First-principles data

Within TM, Sc4MoAl3 [I4/mmm] (remark: doubtful: it includes the strain energy of another functional's geometry) is found to have an E$_{f}$ of -0.4 eV atom⁻¹.

Ga$_{3}$InAs$_{2}$Sb$_{2}$ [Cm] was studied in DFT-r2SCAN, where its E$_{f}$ equals -0.3 eV atom⁻¹.